RhIr₂Cr(100) [Ama2] (8.5 Å film) was studied in r2SCAN+rVV10 (remark: doubtful), where its magnetic moment per atom equals 0.43 μB per atom.
Within r2SCAN+rVV10, MnPdCaGe₂(100) [I-4m2] (4.1 Å film) is found to have a magnetic moment per atom of 0.85 μB per atom.
Within hybrid DFT (HSE06), Ho₂CP₂O₂ [C2/m] is found to have a magnetic moment per atom of 1.14 μB per atom.
Within hybrid DFT (HSE06), clinopyroxene manganese metagermanate (remark: not the ground state) is found to have a magnetic moment per atom of 1.00 μB per atom.
B20 chromium monogermanide(001) [P2₁3] (9.4 Å film) was studied in DFT-PBEsol (remark: doubtful), where its magnetic moment per atom equals 0.36 μB per atom.
Within r2SCAN+SOC, the (101) surface of Fe8N [I4/mmm] (4.1 Å film) is found to have a magnetic moment per atom of 2.49 μB per atom.
Within DFT-PBEsol, PdIrBaO₆ [P312] is found to have a magnetic moment per atom of 0.30 μB per atom.
A freestanding sheet of Sn₃VS₃Se₅ [Pm] (2 layers) was studied in HSEsol, where its magnetic moment per atom equals 0.08 μB per atom.